HSE06 run on wurtzite GaN (P63mc), Mn on Ga's site next to interstitial N, charge -1, spin 2, about Cs symmetry, nucleus: Ga with 4 N at 1.89 to 1.96 Å, 3.21 Å from the atom with the most spin, mean of 2 alike finished: e²qQ/h for ⁶⁹Ga = -14.3 MHz, asymmetry parameter of the electric-field-gradient (EFG) tensor = 0.18, integrated spin magnetization in the atom's Voronoi volume = 0.007 electrons, site-projected net spin of s character (PAW sphere) = 0.002 electrons, PAW-sphere p spin population of the atom = 0.002 electrons, d-projected spin magnetization within the atom's PAW sphere = 0.002 electrons